Calculated properties

r2SCAN+U predicts that orthorhombic Li2ZnF4 [Cmmm] (no spin) has a computed energy band gap of 5.98 eV. r2SCAN+U predicts that Ni2(PO4)F [I41/amd] has a density ρ of 4.36 g cm⁻³ and an energy above the convex hull of competing phases of -33 meV atom⁻¹. HSE06 predicts that rhombohedral NaScTi2O6 [R-3] has a computed energy band gap of 5.19 eV. r2SCAN+U predicts that elpasolite Rb2NaFeF6 has a net spin moment of 0.00 μB per atom. r2SCAN predicts that orthorhombic RaPdF4 [Cmc2_1] has a formation energy per atom of -2.77 eV/atom. r2SCAN gives orthorhombic Cs2CaTa2O7 [Imm2] a net spin moment of 0.00 μB per atom. LDA predicts that rhombohedral TlLuSe2 [R-3m] (compare: mixture) has a volume V calculated within the local density approximation (LDA) of 25.73 Å³ per atom and an E_form calculated within the LDA of -1.301 eV/atom. r2SCAN predicts that tetragonal LiBe2BC2 [I4/mmm] has a density ρ of 1.98 g cm⁻³, an energy above the convex hull of competing phases of 228 meV atom⁻¹ and a cohesive energy of 5.24 eV/atom.